Computed values

crystal & symmetry & system & theory & remark & result \\
\hline
LiBaSrCuO4 & Pmmm & - & MS-PBEl & - & computed band gap 0.6 eV \\
Hf₂MnPd & Fm-3m & - & mTASK & - & density of states within about 0.2 eV of the Fermi level 0.822 states/eV per atom; mean Fermi velocity 3.589 10⁵ m/s \\
CaLa₂Zn & P4/mmm & +0.8% isotropic strain within the (100) plane & PBEsol & without LO-TO splitting & top optical phonon 141 cm-1 \\
NbO & Pm-3m & - & PBEsol & - & electron-phonon coupling constant λ 0.466; electrons' mean free path at 300 K 9.141 nm \\